Calculated properties

At the the study of a defect (r2SCAN, against HSE06's band edges, with one trapped carrier's self-interaction removed) level, a Cs_{Ba} center in orthorhombic barium oxide BaO3 (Aea2, No. 41) shows a defect formation energy (DFE) with E_F at the center of the band gap, under defect-favoring growth conditions of -0.31 eV. According to the study of a defect (r2SCAN+rVV10, against HSE06's band edges), a Ca_{K} center in tetragonal cesium potassium gold bromide Cs4KAu4Br (P4/mmm, No. 123) has a defect formation energy (DFE) with E_F at the center of the band gap, under defect-favoring growth conditions of 0.02 eV. At the the study of a defect (r2SCAN+rVV10, against HSE06's band edges) level, B on C's site in C3F4 (Pbcn) shows a defect formation energy (DFE) with E_F at the center of the band gap, under defect-favoring growth conditions of 1.51 eV. According to the study of a defect (r2SCAN, against HSE06's band edges), In on Ge's site in GeAs (R-3) has a defect formation energy (DFE) with E_F at the center of the band gap, under defect-favoring growth conditions of 0.82 eV. According to the study of a defect (r2SCAN, against HSE06's band edges), a H_{i} center in cubic copper aluminum oxide CuAl5O8 (F-43m, No. 216) has a defect formation energy (DFE) with E_F at the center of the band gap, under defect-favoring growth conditions of 2.40 eV. According to the study of a defect (r2SCAN+rVV10, against HSE06's band edges), interstitial H in HgBe3Te4 (I-42m) has a defect formation energy (DFE) with E_F at the center of the band gap, under defect-favoring growth conditions of 1.72 eV. According to the study of a defect (r2SCAN, against HSE06's band edges), As on Se's site in BaCu2GeSe4 (P3121) has a defect formation energy (DFE) with E_F at the center of the band gap, under defect-favoring growth conditions of 0.89 eV and an E_peak of the acceptor emission of 0.70 eV. At the the study of a defect (r2SCAN, against HSE06's band edges) level, a H_{i} center in trigonal copper scandium sulfide Cu3ScS3 (P-31m, No. 162) shows a defect formation energy (DFE) with E_F at the center of the band gap, under defect-favoring growth conditions of 1.96 eV. At the the study of a defect (r2SCAN, against HSE06's band edges) level, a P_{S} center in HP3-silicon disulfide shows a defect formation energy (DFE) with E_F at the center of the band gap, under defect-favoring growth conditions of 1.26 eV. According to the study of a defect (r2SCAN, against HSE06's band edges, with one trapped carrier's self-interaction removed), a Zr_{Nb} center in tetragonal ordered Cu3Ta0.2Nb0.8S4 (P-4, No. 81) has a defect formation energy (DFE) with E_F at the center of the band gap, under defect-favoring growth conditions of 0.70 eV. At the the study of a defect (r2SCAN, against HSE06's band edges, with one trapped carrier's self-interaction removed) level, a Li_{Be} center in monoclinic ZnBeSnSiN4 (Pc, No. 7) shows a defect formation energy (DFE) with E_F at the center of the band gap, under defect-favoring growth conditions of 1.32 eV. According to the study of a defect (r2SCAN, against HSE06's band edges), a Zn_{Al} center in tetragonal silver aluminum tin selenide AgAlSnSe4 (I-4, No. 82) has a defect formation energy (DFE) with E_F at the center of the band gap, under defect-favoring growth conditions of 0.40 eV. At the the study of a defect (r2SCAN, against HSE06's band edges, with one trapped carrier's self-interaction removed) level, a B_{Si} center in monoclinic Be2AlGeSiN5 (Cc, No. 9) shows a defect formation energy (DFE) with E_F at the center of the band gap, under defect-favoring growth conditions of 0.69 eV. At the the study of a defect (r2SCAN, against HSE06's band edges) level, N on S's site in Mg4CdS5 (I4/m) shows a defect formation energy (DFE) with E_F at the center of the band gap, under defect-favoring growth conditions of 2.34 eV. According to the study of a defect (r2SCAN+rVV10, against HSE06's band edges), a v_{Cu} center in wurtzite-stannite Cu2CdSiS4 has a defect formation energy (DFE) with E_F at the center of the band gap, under defect-favoring growth conditions of -0.18 eV. At the the study of a defect (r2SCAN+rVV10, against HSE06's band edges) level, a H_{i} center in monoclinic Na3SiTe3 (P21/c, No. 14) shows a defect formation energy (DFE) with E_F at the center of the band gap, under defect-favoring growth conditions of 1.84 eV and a ΔE_form(H_i, q = +1) at the VBM of 0.52 eV.